DFT results

We ran HSE06+D3 on Sb2SiS4 (R-3m) and found that its net magnetic moment μ is 0.0 μB per atom. When Ba2HfO4 (Pbam) is calculated with r2SCAN+rVV10, the net magnetic moment μ is 0.0 μB per atom. When ScTiN2 (I4_1/amd) is calculated with r²SCAN, the net magnetic moment μ is 0.0 μB per atom. When YTiSi (P4/nmm) is calculated with optB86b-vdW, the net magnetic moment μ is 0.0 μB per atom. We ran r²SCAN on Cd15AuO8Te8 (P1) and found that its net magnetic moment μ is 0.0 μB per atom. We ran PBEsol on CaMgSi (Pnma) and found that its net magnetic moment μ is 0.0 μB per atom. We ran r²SCAN on Cs2SnTe5 (I4/mcm) and found that its net magnetic moment μ is 0.0 μB per atom. When La2SbH3 (C2/m) is calculated with HSEsol, the net magnetic moment μ is 0.0 μB per atom.